Crystal  Space group  System  Theory  Result
CaMg2NP  P4/mmm, #123  -  PBEsol  mean atomic volume 16.4 Å^3/atom
TiNbVN3  Cm, #8  -  r2SCAN  bulk resistivity at room temperature 47.2 μΩ cm
SrRhGa  P4/nmm, #129  -1.5% biaxial strain in the (001) plane  r2SCAN  electronic DOS in a window of about ±0.2 eV centered on the Fermi energy 0.282 states/eV per atom; strain energy E_s 4.266 meV atom⁻¹; direction-averaged in-plane stress σ_ip (positive for tension) -1.889 GPa
InYCu4  F-43m, #216  -  LDA  mean atomic volume 14.5 Å^3/atom